DFT results

Calculations on ordered Li2TlAlSe1.5S2.5 (P1, No. 1) with DFT (PBEsol) yield a cell volume per atom of 23 Å3/atom.
Calculations on Ge replacing Ga (Ge_Ga) in YGaAl2N4 (Pm, No. 6) (1 in 4) with HSE06 hybrid DFT yield a computed maximum bandgap in the neighbourhood of the Fermi energy of 2.917 eV and a computed energy gap between occupied and unoccupied states of 0.000 eV.
Calculations on VCo8 (I4/mmm, No. 139) with MEAM (force field) yield a shear modulus (VRH average) of 72.73 GPa, an E_VRH of 194.0 GPa, a stiffness matrix element C11 of 315.8 GPa, a stiffness matrix element C12 of 113.1 GPa, a stiffness matrix element C13 of 157.0 GPa and a stiffness matrix element C33 of 261.9 GPa.
Calculations on Hf substituting for Zr (site 1 of 4) in Zr5Ti3N8 (Cmm2) (1 in 10) with r2SCAN+SOC (remark: doubtful: it includes the strain energy of another functional's geometry) yield a substitutional energy of -0.1 eV.
With HSE06 hybrid DFT, we obtain for Cr replacing Cu (Cr_Cu) in stannite Cu2HgSnSe4 (I-42m, No. 121) (1 in 8) (remark: doubtful: it includes the strain energy of another functional's geometry) a substitutional energy of 0.2 eV.
Calculations on TaTiMoPt (I4/mmm, No. 139) with HSE06 hybrid DFT yield a cell volume per atom of 16 Å3/atom.
With r2SCAN+rVV10, we obtain for MoNi7 (Fm-3m, No. 225) a density of electronic states g(E) within roughly 0.4 eV on either side of the Fermi level of 1.145 states/eV per atom, an electron spin polarization in an energy window around E_F of -30.37 % and a largest atomic spin magnetic moment of 0.925 Bohr magnetons.
With r2SCAN meta-GGA, we obtain for a (100)-oriented surface of NpRu2Si2 (I4/mmm, No. 139) (4.1 Å film) a density of electronic states g(E) within roughly 0.2 eV on either side of the Fermi level of 0.926 states/eV per atom, an electron spin polarization in an energy window around E_F of 32.18 % and a largest atomic spin magnetic moment of 3.747 Bohr magnetons.